Crystal	Case	Functional	Remark	Length of the reacting C–H bond in the transition-state structure [Å]	Length of the reacting H–Ru bond in the transition-state structure [Å]	Length of the reacting C–Ru bond in the transition-state structure [Å]
bare Ru(0001)	reaction Hf(OiPr)4 → C12H27HfO4* + H* (by C-H scission; Hf(OiPr)4 = tetraisopropoxohafnium) at a full inhibitor layer of aniline (bound by aniline → C6H6N* + ½ H2; 1.9 per nm²), 1.57 nm² cell	r²SCAN+rVV10	an unconfirmed saddle	1.69	1.67	2.57